Relaxed structures from a DFT study of N on O's site near the interface of amorphous HfO2 on amorphous InGaZn4O7

They can include metastable forms and reference structures, such as a clean host or a free molecule. Learned potentials proposed many of the starting structures, and made any amorphous part.

A periodic cell (Ga11Hf40In11NO156Zn44, net moment 1 μB), relaxed in HSE06:
263
Lattice="11 0 0 0 11 0 0 0 26.5684" pbc="T T T"
O 4.431 8.618 0.084
O 2.968 6.494 0.629
O 10.965 7.12 0.554
In 1.454 2.548 0.837
O 6.813 8.959 0.864
O 9.723 9.493 0.899
Zn 0.119 10.827 1.018
Zn 7.355 7.086 1.084
O 1.891 10.023 1.217
O 6.154 5.555 1.316
Zn 2.859 8.402 1.332
Zn 5.892 1.795 1.424
O 5.181 10.973 1.448
O 1.306 4.505 1.457
In 7.992 10.514 1.55
O 10.851 1.596 2.02
Zn 4.406 6.055 1.951
Zn 3.31 0.075 2.099
Zn 10.165 7.907 2.184
O 7.804 1.431 2.277
Zn 5.56 9.161 2.397
O 2.604 1.879 2.459
O 5.38 3.232 2.589
O 8.871 4.118 2.689
Zn 6.892 4.376 2.704
Ga 9.283 2.36 2.765
O 8.426 7.219 2.777
O 4.208 7.887 2.837
Zn 1.465 5.193 3.208
O 7.064 9.931 3.54
O 3.449 5.47 3.608
Zn 0.97 1.858 3.721
In 3.715 3.228 3.723
O 0.094 6.499 3.674
O 10.257 9.163 3.927
N 3.926 10.621 3.967
In 9.024 5.684 4.132
Zn 5.767 0.139 4.403
O 1.716 3.549 4.426
Zn 8.202 8.63 4.386
O 9.939 1.88 4.5
Ga 3.643 7.112 4.542
O 7.064 4.869 4.63
O 2.167 8.34 4.613
Zn 10.111 10.938 4.731
Ga 0.377 7.934 4.796
O 4.962 2.076 5.041
O 1.231 0.311 5.118
Ga 2.682 10.03 5.217
Zn 6.32 3.36 5.496
O 8.259 7.181 5.667
O 5.043 7.415 5.678
Zn 1.018 4.674 5.928
O 10.015 4.95 5.869
Zn 9.538 3.054 6.1
Zn 6.499 6.145 6.085
O 8.888 10.441 6.136
O 2.312 6.062 6.349
O 5.998 10.852 6.393
O 0.045 7.934 6.592
Ga 1.161 1.339 6.679
O 7.74 2.428 6.745
Zn 4.649 1.306 6.773
Zn 5.33 8.986 6.783
O 0.437 2.981 6.935
O 5.341 4.527 6.901
O 3.264 9.486 6.918
Ga 7.665 0.52 6.962
In 9.439 6.562 7.33
O 2.833 1.114 7.418
Zn 10.151 9.566 7.379
Zn 3.677 5.288 7.505
Zn 1.956 7.629 7.593
O 0.117 0.271 7.749
O 7.615 5.533 8.001
In 6.563 3.669 8.431
O 6.319 8.344 8.376
O 5.228 2.027 8.503
Ga 2.643 10.445 8.499
Zn 0.63 3.889 8.732
O 10.659 5.571 8.742
O 7.682 0.265 8.767
O 9.364 8.388 8.762
O 2.596 4.137 8.926
O 3.491 6.888 8.883
O 1.452 9.065 8.877
Zn 3.312 2.348 9.225
Ga 0.245 0.915 9.475
Zn 4.618 8.352 9.501
Zn 5.727 0.547 9.63
In 6.73 6.464 9.627
O 4.184 10.25 9.616
O 10.688 2.587 9.829
In 7.68 9.347 9.819
O 2.045 0.769 9.853
O 5.35 4.898 10.043
In 10.906 8.931 10.299
Zn 8.249 1.356 10.446
O 7.361 3.125 10.406
O 10.11 10.869 10.406
In 3.305 5.505 10.469
Ga 10.262 5.92 10.474
O 8.418 6.117 10.892
O 6.062 7.992 10.878
O 4.079 2.086 11.051
O 0.494 7.128 11.092
O 6.894 10.989 11.104
Zn 5.569 3.352 11.374
O 8.917 8.868 11.498
Zn 8.416 4.265 11.644
In 3.33 10.982 11.552
O 10.415 4.556 11.722
Zn 10.761 2.63 11.788
O 1.598 9.817 11.952
O 2.302 4.608 12.091
O 3.705 6.929 12.064
Zn 2.046 7.964 12.17
O 9.075 1.602 12.304
Zn 9.413 10.619 12.255
Zn 2.75 2.675 12.409
Zn 8.297 7.385 12.559
Ga 5.159 7.953 12.594
O 4.713 9.743 12.599
O 1.023 1.84 12.98
Zn 6.37 10.791 12.956
Zn 0.544 5.463 13.08
O 5.143 4.018 13.176
O 6.539 7.03 13.434
O 3.726 0.945 13.466
O 8.178 4.103 13.568
Zn 3.476 5.107 13.639
Zn 1.047 10.865 13.703
O 6.542 1.623 13.794
O 1.396 7.127 13.784
Ga 8.27 2.276 13.877
O 9.556 6.66 13.888
O 10.203 9.974 13.886
Zn 6.488 5.086 13.991
Zn 10.747 8.124 14.344
O 7.174 9.595 14.29
O 2.954 3.203 14.409
O 10.93 4.271 14.642
Zn 4.074 10.268 14.62
Hf 4.808 2.241 14.687
O 4.518 8.206 14.727
O 2.187 9.729 14.905
Hf 1.134 2.694 14.99
O 9.31 1.532 15.193
Hf 9.282 5.261 15.359
Hf 2.579 7.717 15.429
Hf 8.746 10.33 15.384
O 3.105 5.76 15.452
Hf 6.513 7.849 15.534
O 0.978 0.861 15.603
O 7.274 5.898 15.621
O 4.771 0.697 16.026
O 5.108 3.776 16.043
O 8.478 8.348 16.114
O 8.2 3.764 16.243
O 0.649 7.946 16.165
O 7.536 0.47 16.547
O 10.255 9.998 16.624
O 1.832 3.312 16.81
Hf 1.313 10.28 16.871
O 5.396 6.577 17.018
O 5.877 9.11 17.008
Hf 3.389 4.627 17.13
O 9.827 6.03 17.137
Hf 8.734 2.068 17.237
O 2.905 8.768 17.198
Hf 6.603 4.718 17.382
Hf 10.102 8.04 17.469
Hf 5.853 0.076 17.671
O 1.952 0.697 18.083
O 10.256 3.507 18.06
Hf 4.483 7.931 18.188
O 10.163 1.031 18.296
O 7.25 2.87 18.339
O 2.988 6.224 18.318
Hf 0.914 2.299 18.516
O 4.891 4.261 18.5
O 0.329 9.399 18.649
O 7.69 5.817 18.751
O 8.755 8.669 18.915
O 7.511 0.3 19.003
O 4.74 9.88 18.969
O 5.091 1.483 19.21
O 2.333 3.795 19.204
Hf 9.563 5.091 19.189
O 0.323 6.866 19.337
Hf 9.372 10.604 19.575
O 5.645 7.421 19.827
Hf 4.192 3.217 20.087
Hf 1.864 5.675 20.077
Hf 7.218 1.984 20.322
Hf 7.675 7.671 20.28
O 8.664 3.631 20.379
Hf 1.076 8.759 20.368
O 0.648 1.987 20.519
O 2.769 7.564 20.621
O 2.409 10.293 20.599
Hf 4.365 10.962 20.563
O 10.963 4.669 20.719
O 8.997 1.123 20.841
O 9.01 6.398 20.918
O 5.902 3.41 21.101
O 10.891 10.332 21.057
O 3.345 1.653 21.196
O 3.575 4.98 21.185
O 8.369 9.51 21.284
O 6.175 0.507 21.418
Hf 10.032 2.731 21.564
Hf 4.709 7.381 21.664
Hf 1.592 0.705 21.86
O 4.742 9.434 21.887
O 6.737 7.965 22.14
O 10.974 7.981 22.066
O 1.417 5.938 22.31
Hf 10.243 5.889 22.45
O 5.749 5.882 22.642
O 7.855 2.529 22.652
Hf 6.639 10.022 22.686
O 10.844 1.159 22.937
Hf 9.922 9.86 22.863
O 1.75 3.243 22.953
Hf 6.55 4.067 22.959
Hf 2.962 4.671 23.129
O 1.602 9.735 23.052
O 10.318 3.944 23.185
O 8.292 5.486 23.413
O 3.581 7.296 23.353
Hf 1.555 7.713 23.461
O 8.309 10.883 23.543
O 4.632 3.484 23.621
O 2.339 0.991 23.817
O 8.86 8.266 23.786
Hf 7.136 7.07 24.084
O 5.754 0.601 24.22
Hf 0.554 2.465 24.482
O 10.982 6.725 24.482
O 6.093 8.887 24.466
Hf 7.77 1.507 24.624
Hf 4.063 1.892 24.845
O 2.482 5.678 24.844
O 10.774 9.688 24.781
O 7.19 3.579 24.948
Zn 9.153 4.139 24.878
O 9.55 2.115 25.087
Hf 1.847 10.43 25.073
O 5.623 6.118 25.244
O 2.156 8.394 25.283
Hf 3.935 7.157 25.441
O 2.416 2.918 25.593
Hf 9.863 8.094 25.646
O 3.701 0.03 25.724
O 0.007 4.111 25.732
O 8.215 6.973 25.897
O 0.804 0.928 26.045
Hf 5.596 10.196 26.009
Zn 5.916 4.4 26.249
O 7.325 0.374 26.28
O 5.123 2.604 26.365
Hf 1.105 5.657 26.377

A periodic cell (Ga11Hf40In11NO156Zn44, charge -1), relaxed in HSE06:
263
Lattice="11 0 0 0 11 0 0 0 26.5684" pbc="T T T"
O 4.412 8.625 0.032
O 2.948 6.437 0.574
O 10.925 7.134 0.55
In 1.452 2.562 0.844
O 9.679 9.514 0.902
Zn 0.115 10.82 1.029
Zn 7.247 7.167 1.144
O 6.658 9.018 1.188
O 1.902 10.028 1.204
O 5.178 0.135 1.314
O 6.149 5.559 1.284
Zn 2.835 8.375 1.307
Zn 5.803 1.94 1.438
O 1.255 4.524 1.452
In 7.945 10.59 1.553
Zn 4.346 5.876 1.936
O 10.828 1.608 1.982
Zn 3.339 0.107 2.146
O 7.762 1.601 2.056
Zn 10.158 7.941 2.203
O 2.581 1.88 2.45
Zn 5.267 9.292 2.525
O 5.267 3.37 2.59
O 8.869 4.187 2.644
Ga 9.261 2.425 2.672
Zn 6.877 4.409 2.704
O 4.146 7.706 2.707
O 8.409 7.215 2.786
Zn 1.422 5.177 3.229
Zn 0.904 1.752 3.725
O 3.391 5.42 3.671
O 0.095 6.531 3.696
O 7.618 10.321 3.737
In 3.646 3.184 3.795
N 4.23 10.415 3.809
O 10.271 9.175 3.916
In 9.049 5.679 4.139
Zn 8.187 8.544 4.284
Zn 5.873 0.201 4.415
O 9.826 1.864 4.411
O 1.616 3.507 4.41
Ga 3.676 7.14 4.443
Zn 9.466 10.925 4.497
O 7.074 4.882 4.622
O 2.222 8.349 4.66
Ga 0.421 8.004 4.795
O 1.524 0.391 5.058
O 4.968 2.128 5.085
Ga 2.926 10.069 5.069
Zn 6.307 3.409 5.525
O 5.051 7.442 5.618
O 8.243 7.194 5.663
Zn 0.971 4.604 5.935
O 9.986 4.917 5.879
Zn 9.536 2.996 6.061
Zn 6.488 6.172 6.062
O 9.05 10.671 6.338
O 6.078 10.887 6.398
O 2.209 5.952 6.494
Ga 1.264 1.304 6.624
O 0.04 7.92 6.587
Zn 4.673 1.271 6.794
O 7.737 2.487 6.79
Zn 5.341 9.018 6.754
O 0.392 2.88 6.93
O 5.377 4.588 6.934
O 3.406 9.689 6.862
Ga 7.676 0.593 7.05
In 9.446 6.564 7.319
Zn 10.237 9.578 7.362
O 2.888 1.253 7.508
Zn 3.679 5.25 7.521
Zn 1.845 7.462 7.691
O 0.458 0.112 7.797
O 7.662 5.537 8.033
In 6.61 3.675 8.441
O 6.341 8.353 8.354
Ga 2.618 10.452 8.449
O 5.298 2.035 8.519
Zn 0.649 3.868 8.696
O 10.703 5.579 8.729
O 7.686 0.289 8.839
O 9.407 8.398 8.757
O 3.544 6.846 8.899
O 1.581 8.947 8.928
O 2.601 4.119 8.967
Zn 3.348 2.336 9.223
Zn 4.612 8.367 9.444
Ga 0.304 0.901 9.472
In 6.727 6.47 9.614
O 4.189 10.251 9.607
Zn 5.715 0.546 9.67
O 10.71 2.562 9.801
In 7.705 9.348 9.803
O 2.078 0.732 9.917
O 5.378 4.893 10.072
In 10.956 8.916 10.282
O 7.385 3.135 10.436
O 10.158 10.847 10.386
Zn 8.228 1.359 10.483
In 3.33 5.479 10.481
Ga 10.269 5.91 10.457
O 8.428 6.124 10.888
O 6.054 7.994 10.856
O 4.11 2.081 11.056
O 0.494 7.108 11.109
O 6.892 10.972 11.141
Zn 5.588 3.344 11.379
O 8.923 8.865 11.489
In 3.331 10.947 11.538
Zn 8.425 4.282 11.652
O 10.42 4.54 11.706
Zn 10.774 2.616 11.759
O 1.594 9.779 11.969
O 2.3 4.586 12.098
O 3.713 6.883 12.11
Zn 2.055 7.932 12.175
Zn 9.432 10.604 12.232
O 9.095 1.587 12.307
Zn 2.761 2.65 12.396
Zn 8.304 7.385 12.547
Ga 5.173 7.935 12.555
O 4.7 9.711 12.612
O 1.025 1.826 12.971
Zn 6.356 10.776 12.973
Zn 0.56 5.441 13.063
O 5.149 4.007 13.188
O 6.54 7.032 13.428
O 3.738 0.926 13.46
O 8.183 4.097 13.574
Zn 3.482 5.103 13.634
Zn 1.045 10.847 13.693
O 6.549 1.617 13.803
O 1.39 7.108 13.793
Ga 8.276 2.267 13.87
O 9.544 6.657 13.889
O 10.193 9.965 13.886
Zn 6.489 5.088 13.984
Zn 10.745 8.114 14.338
O 7.155 9.589 14.312
O 2.955 3.184 14.405
O 10.927 4.261 14.634
Zn 4.067 10.251 14.62
Hf 4.807 2.232 14.684
O 4.51 8.201 14.769
O 2.179 9.716 14.907
Hf 1.13 2.681 14.974
O 9.307 1.53 15.197
Hf 9.276 5.251 15.346
Hf 2.574 7.703 15.434
Hf 8.741 10.322 15.387
O 3.098 5.745 15.45
Hf 6.504 7.849 15.536
O 0.975 0.849 15.594
O 7.263 5.895 15.617
O 4.767 0.688 16.027
O 5.097 3.762 16.052
O 8.474 8.343 16.116
O 8.187 3.763 16.242
O 0.642 7.943 16.165
O 7.532 0.464 16.551
O 10.247 9.991 16.629
O 1.819 3.3 16.8
Hf 1.304 10.269 16.866
O 5.388 6.57 17.024
O 5.88 9.102 17.027
Hf 3.375 4.613 17.127
O 9.817 6.021 17.124
Hf 8.721 2.07 17.235
O 2.891 8.765 17.203
Hf 6.59 4.719 17.379
Hf 10.098 8.028 17.471
Hf 5.843 0.073 17.673
O 1.938 0.688 18.08
O 10.244 3.505 18.054
Hf 4.471 7.93 18.184
O 10.149 1.027 18.288
O 7.235 2.869 18.337
O 2.965 6.218 18.303
Hf 0.9 2.292 18.506
O 4.879 4.268 18.503
O 0.326 9.388 18.649
O 7.682 5.825 18.746
O 8.745 8.665 18.908
O 7.49 0.298 19.008
O 4.716 9.883 18.966
O 5.072 1.486 19.204
O 2.318 3.793 19.189
Hf 9.56 5.096 19.181
O 0.284 6.85 19.311
Hf 9.352 10.603 19.572
O 5.628 7.422 19.822
Hf 4.177 3.219 20.084
Hf 1.838 5.672 20.061
Hf 7.205 1.993 20.326
Hf 7.659 7.664 20.268
O 8.652 3.638 20.366
Hf 1.066 8.768 20.373
O 0.634 1.987 20.506
O 2.752 7.561 20.6
O 2.394 10.297 20.614
Hf 4.348 10.969 20.561
O 10.951 4.665 20.706
O 8.987 1.132 20.826
O 8.984 6.391 20.926
O 10.874 10.338 21.049
O 5.884 3.418 21.096
O 3.329 1.66 21.194
O 3.539 4.974 21.179
O 8.349 9.508 21.265
O 6.154 0.519 21.418
Hf 10.021 2.743 21.552
Hf 4.688 7.383 21.658
Hf 1.571 0.721 21.863
O 4.733 9.437 21.873
O 6.722 7.967 22.13
O 10.96 7.983 22.054
O 1.387 5.941 22.293
Hf 10.208 5.903 22.466
O 7.836 2.546 22.63
O 5.734 5.886 22.609
Hf 6.637 10.015 22.664
O 10.816 1.163 22.926
O 1.697 3.222 22.917
Hf 9.922 9.865 22.863
Hf 6.521 4.075 22.961
Hf 2.903 4.652 23.112
O 1.554 9.733 23.06
O 10.285 3.958 23.172
O 3.563 7.329 23.346
O 8.27 5.506 23.454
Hf 1.528 7.701 23.469
O 8.299 10.905 23.484
O 4.592 3.496 23.594
O 2.304 0.998 23.813
O 8.856 8.274 23.768
Hf 7.116 7.109 24.086
O 5.731 0.659 24.232
O 6.106 8.929 24.449
Hf 0.523 2.458 24.486
O 10.934 6.739 24.478
Hf 7.752 1.485 24.612
Hf 4.041 1.912 24.836
O 2.41 5.705 24.787
O 10.733 9.723 24.794
O 7.169 3.564 24.936
Zn 9.127 4.126 24.867
O 9.531 2.114 25.08
Hf 1.823 10.433 25.08
O 5.601 6.127 25.205
O 2.111 8.388 25.292
Hf 3.903 7.145 25.43
O 2.376 2.948 25.57
O 3.675 0.038 25.679
O 10.971 4.122 25.714
Hf 9.826 8.139 25.666
O 8.113 7.143 25.942
O 0.794 0.937 26.044
Hf 5.553 10.229 26.024
O 7.391 0.223 26.177
Zn 5.926 4.435 26.227
O 5.068 2.682 26.339
Hf 1.062 5.668 26.366

A periodic cell (Ga11Hf40In11NO156Zn44, charge -1), relaxed in HSE06:
263
Lattice="11 0 0 0 11 0 0 0 26.5684" pbc="T T T"
O 2.962 6.451 0.583
O 10.935 7.126 0.553
In 1.446 2.577 0.824
O 9.687 9.507 0.924
O 6.679 9.003 0.999
Zn 0.096 10.835 1.017
Zn 7.271 7.168 1.131
O 1.901 10.039 1.112
O 6.175 5.549 1.287
Zn 2.902 8.42 1.306
O 5.174 0.08 1.36
Zn 5.847 1.875 1.432
O 1.268 4.53 1.451
In 7.934 10.533 1.586
Zn 4.389 5.947 1.909
O 10.841 1.605 2.009
Zn 3.314 0.101 2.133
O 7.779 1.509 2.191
Zn 10.148 7.925 2.196
O 2.589 1.911 2.436
O 5.332 3.31 2.588
Zn 5.413 9.348 2.62
Ga 9.271 2.374 2.746
O 8.875 4.139 2.698
Zn 6.898 4.391 2.7
O 4.233 7.779 2.702
O 8.41 7.244 2.796
Zn 1.453 5.194 3.216
O 3.426 5.459 3.625
O 7.148 10.049 3.598
Zn 0.967 1.839 3.704
O 0.085 6.502 3.686
In 3.689 3.221 3.754
N 4.077 10.475 3.843
O 10.287 9.163 3.934
In 9.023 5.705 4.135
Zn 5.734 0.248 4.434
O 1.678 3.541 4.428
Ga 3.71 7.176 4.406
Zn 8.193 8.649 4.381
O 9.909 1.872 4.48
O 7.058 4.904 4.622
O 2.2 8.312 4.623
Zn 10.118 10.936 4.713
Ga 0.412 7.938 4.802
O 1.279 0.317 5.079
O 4.963 2.161 5.093
Ga 2.827 10.044 5.09
Zn 6.326 3.42 5.525
O 5.039 7.442 5.632
O 8.248 7.204 5.68
Zn 0.975 4.633 5.939
O 9.983 4.937 5.874
Zn 9.532 3.035 6.085
Zn 6.488 6.189 6.063
O 8.932 10.488 6.167
O 6.017 10.892 6.415
O 2.204 5.98 6.5
Ga 1.19 1.317 6.646
O 0.03 7.926 6.592
Zn 5.316 9.02 6.748
Zn 4.646 1.312 6.789
O 7.741 2.452 6.765
O 0.405 2.933 6.941
O 5.37 4.591 6.938
O 3.321 9.592 6.87
Ga 7.679 0.542 6.968
In 9.441 6.554 7.326
Zn 10.163 9.561 7.372
O 2.84 1.184 7.455
Zn 3.671 5.271 7.516
Zn 1.876 7.534 7.658
O 0.216 0.21 7.757
O 7.657 5.523 8.041
In 6.59 3.672 8.441
O 6.326 8.349 8.352
O 5.251 2.042 8.519
Ga 2.648 10.441 8.459
Zn 0.645 3.885 8.717
O 10.681 5.577 8.744
O 7.707 0.272 8.775
O 9.383 8.39 8.77
O 3.514 6.872 8.909
O 1.506 9.02 8.889
O 2.601 4.12 8.965
Zn 3.318 2.332 9.227
Ga 0.269 0.909 9.465
Zn 4.622 8.36 9.463
Zn 5.739 0.539 9.615
In 6.73 6.465 9.622
O 4.195 10.254 9.6
O 10.702 2.576 9.819
In 7.692 9.344 9.804
O 2.058 0.737 9.867
O 5.37 4.892 10.071
In 10.932 8.931 10.293
Zn 8.256 1.35 10.448
O 7.375 3.118 10.421
O 10.136 10.864 10.406
In 3.325 5.488 10.481
Ga 10.264 5.918 10.471
O 8.423 6.12 10.899
O 6.06 7.993 10.863
O 4.082 2.079 11.06
O 0.493 7.125 11.102
O 6.897 10.982 11.101
Zn 5.578 3.334 11.377
O 8.918 8.87 11.495
In 3.337 10.968 11.537
Zn 8.42 4.268 11.643
O 10.418 4.548 11.716
Zn 10.765 2.621 11.775
O 1.606 9.796 11.955
O 2.299 4.599 12.1
O 3.714 6.899 12.101
Zn 2.055 7.945 12.172
Zn 9.422 10.611 12.25
O 9.082 1.591 12.306
Zn 2.75 2.665 12.404
Zn 8.305 7.387 12.554
Ga 5.17 7.944 12.575
O 4.715 9.729 12.596
O 1.023 1.829 12.974
Zn 6.372 10.782 12.95
Zn 0.556 5.449 13.073
O 5.147 4.008 13.181
O 6.544 7.031 13.43
O 3.73 0.929 13.466
O 8.18 4.096 13.567
Zn 3.483 5.106 13.636
Zn 1.054 10.853 13.695
O 6.544 1.617 13.792
O 1.396 7.116 13.788
Ga 8.272 2.268 13.874
O 9.554 6.657 13.888
O 10.206 9.966 13.887
Zn 6.489 5.086 13.983
Zn 10.75 8.115 14.345
O 7.174 9.594 14.292
O 2.954 3.19 14.403
O 10.929 4.261 14.634
Zn 4.077 10.258 14.617
Hf 4.807 2.234 14.684
O 4.521 8.207 14.742
O 2.188 9.719 14.902
Hf 1.132 2.683 14.983
O 9.312 1.528 15.194
Hf 9.279 5.25 15.347
Hf 2.584 7.709 15.43
Hf 8.75 10.321 15.388
O 3.105 5.751 15.451
Hf 6.515 7.848 15.535
O 0.981 0.85 15.596
O 7.27 5.893 15.615
O 4.773 0.693 16.027
O 5.1 3.767 16.046
O 8.48 8.343 16.114
O 8.192 3.758 16.236
O 0.655 7.939 16.165
O 7.538 0.464 16.546
O 10.26 9.986 16.627
O 1.828 3.301 16.801
Hf 1.315 10.271 16.867
O 5.397 6.578 17.015
O 5.884 9.107 17.017
Hf 3.382 4.618 17.131
O 9.825 6.022 17.119
Hf 8.729 2.067 17.237
O 2.907 8.768 17.195
Hf 6.6 4.717 17.379
Hf 10.113 8.027 17.476
Hf 5.851 0.077 17.674
O 10.253 3.503 18.047
O 1.95 0.69 18.08
Hf 4.483 7.931 18.186
O 10.161 1.024 18.287
O 7.243 2.87 18.334
O 2.981 6.224 18.308
Hf 0.908 2.291 18.511
O 4.888 4.268 18.499
O 0.344 9.387 18.648
O 7.692 5.818 18.736
O 8.758 8.668 18.907
O 7.505 0.305 19.002
O 4.728 9.884 18.967
O 5.08 1.485 19.201
O 2.329 3.796 19.185
Hf 9.57 5.097 19.177
O 0.293 6.846 19.301
Hf 9.364 10.604 19.579
O 5.644 7.426 19.823
Hf 4.187 3.218 20.083
Hf 1.846 5.672 20.068
Hf 7.218 1.996 20.328
Hf 7.674 7.676 20.277
O 8.667 3.638 20.36
Hf 1.079 8.774 20.376
O 0.645 1.984 20.507
O 2.76 7.56 20.61
O 2.408 10.297 20.628
Hf 4.363 10.97 20.565
O 10.963 4.665 20.704
O 8.999 1.134 20.828
O 8.997 6.394 20.917
O 5.896 3.423 21.09
O 10.887 10.339 21.052
O 3.346 1.659 21.198
O 3.546 4.962 21.182
O 8.364 9.513 21.267
O 6.17 0.521 21.414
Hf 10.032 2.744 21.555
Hf 4.707 7.387 21.662
Hf 1.586 0.724 21.878
O 4.751 9.44 21.877
O 10.973 7.976 22.047
O 6.739 7.969 22.133
O 1.401 5.929 22.295
Hf 10.218 5.905 22.463
O 7.85 2.551 22.622
O 5.743 5.887 22.613
Hf 6.654 10.025 22.673
O 10.824 1.16 22.927
O 1.706 3.192 22.898
Hf 9.949 9.868 22.879
Hf 6.534 4.075 22.959
Hf 2.909 4.625 23.111
O 1.538 9.733 23.075
O 10.305 3.96 23.174
O 3.578 7.343 23.346
O 8.284 5.503 23.435
Hf 1.545 7.7 23.46
O 8.32 10.902 23.504
O 4.608 3.487 23.594
O 2.312 0.981 23.833
O 8.88 8.269 23.768
Hf 7.135 7.103 24.091
O 5.758 0.643 24.216
O 6.144 8.926 24.449
Hf 0.537 2.45 24.484
O 10.951 6.732 24.474
Hf 7.763 1.489 24.624
Hf 4.064 1.894 24.84
O 2.432 5.688 24.784
O 10.735 9.735 24.821
O 7.186 3.57 24.933
Zn 9.147 4.13 24.867
O 9.546 2.121 25.077
Hf 1.841 10.419 25.127
O 5.618 6.12 25.211
O 2.098 8.364 25.291
Hf 3.913 7.129 25.417
O 2.403 2.946 25.558
O 3.703 0.037 25.69
O 0 4.117 25.719
Hf 9.845 8.125 25.664
O 8.156 7.084 25.927
Hf 5.59 10.204 26.036
O 0.798 0.952 26.051
O 7.383 0.306 26.231
Zn 5.938 4.419 26.232
O 5.103 2.651 26.345
Hf 1.084 5.678 26.363
O 4.398 8.625 26.555
